## Ga₂O₃ in the amorphous phase, Ga atom (bonded to 5 O; 2.83 Å from the defect) at interstitial H (charge -1; as H on metal; nearest metals Ga at 1.6 Å, Ga at 2.5 Å, Ga at 2.6 Å, Ga at 2.8 Å and Ga at 3.7 Å)
HSE06 on r²SCAN geometries results
remark: such values missed their lab check; a learned potential made the glass; usually not the lowest form at this charge; includes a lasting rearrangement of the glass; the sign means little, as η is near 1
quadrupole coupling C_Q of ⁷¹Ga: 20.3 MHz

## amorphous InGaZnO₄ generated with a cooling rate of 270 K/ps, H atom (neighbours Zn at 1.79 Å (which has 4 O), In at 2.06 Å (4 O); nearest O at 2.43 and 2.52 Å) with the most spin in its sphere at interstitial H (charge 0; as H on metal; nearest metals Zn at 1.8 Å, In at 2.1 Å, In at 2.7 Å, Ga at 3.2 Å and In at 3.5 Å)
LAK on r²SCAN geometries results
remark: a learned potential made the glass; the structure isn't a minimum in HSE06; this form is never the stable one in HSE06
isotropic ¹H hyperfine coupling: 651 MHz
principal ¹H hyperfine value (smallest in size): 648 MHz
principal ¹H hyperfine value (middle in size): 649 MHz
principal ¹H hyperfine value (largest in size): 655 MHz

## transformation of H₂O plus GeH₂(GeH₃)₂ into H₂ plus GeH(OH)(GeH₃)₂ under aqueous conditions, undissociated species, c = 1 mol/L, pure H2O as implicit solvent only
LC-ωPBE-D3(BJ)/SMD//B3LYP-D4 results
remark: checked against only a few measurements
Gibbs energy of reaction at 25 °C: 10.6 kJ/mol

## Si, point defect Au_Si, charge 0, spin 1/2, about C1 symmetry, nucleus: Si with 3 Si at 2.33 to 2.38 Å and 1 Au at 2.44 Å, 3.97 Å from the atom with the most spin
PBEsol on HSE06 geometries results
remark: not the lowest state that a search found; the ground state is unsure; the isotropic part lacks core polarization
isotropic ²⁹Si hyperfine coupling a: -47.3 MHz
axial ²⁹Si hyperfine coupling b (A∥ = a + 2b): -14.6 MHz

## amorphous WO3 with 4.1 OH per nm² (a model of tungsten's native oxide), MoCl5 adsorbed on a full inhibitor layer of bis(dimethylamino)dimethylsilane (bound by SiMe2(NMe2)2 + 2 H* → SiC4H13N* + C2H7N; 2.0 per nm²), 1.46 nm² cell
optB88-vdW//r²SCAN+rVV10 results
remark: not checked against measurements; one patch of a glass that a learned potential made; other bonds change too
molecular adsorption energy (negative if bound): -0.84 eV

## amorphous In-Ga-Zn-O (In:Ga:Zn = 1:2:1), O atom (bonded to 1 In and 2 Ga; 3.08 Å from the defect) at an O vacancy holding two H (charge 0; as two H on metals; the missing O was bonded to 1 In, 2 Ga and 1 Zn; nearest metals Zn at 1.9 Å, Ga at 2.0 Å, In at 2.2 Å, Ga at 3.0 Å and Ga at 3.2 Å)
r2SCAN meta-GGA results
remark: such values missed their lab check; a learned potential made the glass; includes a lasting rearrangement of the glass
quadrupole coupling C_Q of ¹⁷O: 5.79 MHz
field-gradient asymmetry η: 0.33

## a 4-atom Al cluster on bare TiN(100), unreacted with the surface
r²SCAN+rVV10 results
remark: this method missed its lab check
energy of the heaped or upright form less the flat-lying form: 1.58 eV

## the reaction MoHO2F* → MoO2F* + H* on Mo(110)
rev-vdW-DF2 results
remark: this method missed its lab check
activation barrier from the adsorbed reactant: 0.17 eV

## Cu in Fm-3m, Hf on Cu's site at the intrinsic stacking fault on (111)
RPBE on r²SCAN geometries results
remark: not checked against measurements
segregation energy (on the site nearest the fault plane, negative if bound): -0.027 eV

## Nb₂O₅ glass, one Ne atom, TS geometry at one supercell's bottleneck, ringed by 7 Nb and 7 O atoms and centred 1.17 Å from the nearest atom of the empty host, with a closest Ne–O contact of 2.35 Å
r²SCAN+rVV10 results
remark: a learned potential made the glass; bonds of the glass change; the top is approximate, as no saddle converged
Bader charge of Ne: -0.04 e
largest displacement of an atom of the glass: 1.40 Å
strain energy of the glass: 0.57 eV
strain energy that stays once the gas is removed: 0.20 eV

## beta-Si3N4 in P63/m, Pd on Si's site, net spin 3 μB at charge -1 and 2 μB at charge -2
r2SCAN meta-GGA results
remark: the spin is unsure; such values missed their lab check
emission width at 0 K (electron capture at charge -1): 0.46 eV
emission width at 0 K (hole capture at charge -2): 0.47 eV

## adatom on Co(0001), reaction Co* + 2 HCl(g) + PMe3(g) → CoCl2(PMe3)(g) + H2(g) at the added Co atom (originally bonded to 3 Co), 1.31 nm² surface cell
rev-vdW-DF2//r²SCAN+rVV10 results
remark: not checked against measurements; another spin state is close in energy
overall reaction energy per atom removed: -1.04 eV

## Cu6 cluster on Pt(111), lowest-energy 3D or upright configuration
r²SCAN+rVV10 results
remark: the program warned about an electronic state
shortest Cu-Cu distance within the cluster: 2.31 Å
shortest distance to a surface Pt atom: 2.49 Å
net Bader charge on the cluster: 1.22 e
net Hirshfeld spin moment on the cluster: 0.0 μB
adhesion energy against the free cluster frozen in this shape (positive if bound): 11.86 eV

## rutile SnO2 in P42/mnm, vacancy of O next to a vacancy of Sn, charge -2
r2SCAN meta-GGA results
remark: such values missed their lab check
initial-state O 1s binding-energy shift from the perfect crystal (one atom 2.2 Å from the defect's centre): -1.65 eV
initial-state O 1s binding-energy shift from the perfect crystal (mean over 2 atoms 2.3 Å from the defect's centre): -2.05 eV
initial-state O 1s binding-energy shift from the perfect crystal (one atom 2.6 Å from the defect's centre): -2.40 eV
initial-state O 1s binding-energy shift from the perfect crystal (mean over 2 atoms 3.1 Å from the defect's centre): -0.28 eV
initial-state O 1s binding-energy shift from the perfect crystal (one atom 3.2 Å from the defect's centre, the lower in value of 2 sorts there): -2.46 eV
initial-state O 1s binding-energy shift from the perfect crystal (mean over 2 atoms 3.2 Å from the defect's centre, the higher in value of 2 sorts there): -0.41 eV

## gaseous Zr(OtBu)4, name: tetrakis(tert-butoxo)zirconium
PBE0-D3(BJ)//ωB97X-D3(BJ) results
remark: not checked against measurements; the ion is at best metastable
adiabatic electron affinity: -0.49 eV
anion vertical detachment energy: 1.26 eV

## hydroxylated (101) surface of α-cristobalite SiO₂, 4.9 OH nm⁻², all single silanols, reaction O-SiH(NMe2)2* + N2O → O-Si(NMe2)2(OH)* + N2 (oxidant's insertion; following O-H* + SiH(NMe2)3 → O-SiH(NMe2)2* + HNMe2; the grafted Si is bonded to one O of the surface), 1.63 nm² surface cell
transition-state theory on ωB97M-V//r²SCAN+rVV10 with a CCSD(T) cluster correction results
remark: not checked against measurements
log10 of the rate constant of crossing the barrier in s⁻¹ (from the adsorbed state, 300 °C): -6.7
log10 of the rate constant of crossing the barrier in s⁻¹ (from the adsorbed state, 400 °C): -3.8

## bare rutile TiO2(110), top Ti atom (originally bonded to 5 O) carrying 3 hfac (the surface has 3 H on its O atoms), 1.15 nm² cell
r²SCAN+rVV10 results
remark: a state may be metastable; crowded by its periodic images; sensitive to the slab's thickness
Bader charge of the Ti atom: 2.37 e
total Bader charge of the ligands: -2.08 e
outward displacement of the Ti atom: 1.86 Å
length of the Ti atom's shortest bond to the surface: 1.89 Å
number of the Ti atom's remaining bonds to the surface: 3

## initially bare wurtzite ZnO(101̄0) with 3.0 O per 100 Å² each replaced by 2 Br, removal of one surface atom as ZnBr2(g), 1.34 nm² surface cell
r²SCAN+rVV10 results
remark: not checked against measurements; a rebuilt layer, which a real surface needn't reach; an upper bound
removal energy (at the easiest site found, with any ligands taken from the surface): 3.05 eV

## hydrolysis of the Ge-Ge bond in GeH₂F-GeH₃ (a cluster model of germanium) in aqueous solution, neat H₂O, associative path, 3 added explicit H₂O
PBE0-D3(BJ)/SMD//B3LYP-D4 results
remark: this method missed its lab check; ωB97M-V's barriers for Ge and SiGe are far above those from measured etch rates
Gibbs energy barrier at 25 °C (largest rise from the reactants or any minimum reached first): 144.8 kJ/mol
log10 of the Eyring rate per bond in s⁻¹ (25 °C, in pure water): -12.6

## pristine GaN(101̄0), ordered monolayer of the thiol C8H18S (R-SH → RS* + H*, R = octyl, H* on a surface anion), grafting density 2.43 molecules/nm², 2 per simulation cell
BEEF-vdW on rev-vdW-DF2 geometries results
remark: this kind of calculation missed its lab check; such changes were mostly too negative
change in work function on coating (the step in the vacuum level, with no band bending): -0.64 eV

## interstitial H in a stack of amorphous HfO₂ sandwiched between TaN(001) electrodes, at interface 1, 2.1 Å away from the last atomic plane of the electrode, 8.0×10¹³ cm⁻²
HSE06 hybrid DFT results
remark: one site in one model
number of Bader electrons that the electrode gains from the defect: -0.19
Bader charge of the H atom: -0.58 e

## *Al(CH₃CH(CH₂)CH₃)2Cl → *Al(CH₃CH(CH₂)CH₃)2 + *Cl on IrAl(110) (Al/Ir termination)
harmonic transition-state theory on optB88-vdW//rev-vdW-DF2 results
remark: the same calculation in rev-vdW-DF2 missed its lab check on barriers; an adsorbate has partly split; the saddle has no imaginary mode on a rigid slab; the saddle is mainly another motion than the bond's breaking
log10 of the forward rate constant in s⁻¹ (200 °C): 10.3
log10 of the forward rate constant in s⁻¹ (300 °C): 10.7
log10 of the forward rate constant in s⁻¹ (400 °C): 10.9

## Si–O bond cleavage in SiF₃-OSiH₃ (a cluster model of SiO₂) by aqueous F⁻ in the presence of NH₄⁺, 3 extra explicit H2O, [preassociated etchant] = 1 M, associative mechanism
ωB97M-V/C-PCM//B3LYP-D4 results
remark: this method missed its lab check
Gibbs energy of the fourth transition state relative to the separated reactants (Si-O breaks, 25 °C): -0.8 kJ/mol
Gibbs energy of the product complex relative to the separated reactants (25 °C): -18.7 kJ/mol

## gas-phase dissociation BCl2(NEt2)⁻ → BCl2⁻ + NEt2
ωB97M-V//ωB97X-D3(BJ) results
remark: not checked against measurements; the ion is at best metastable; a dipole-bound anion wouldn't show in this basis
dissociation energy at 0 K: 3.23 eV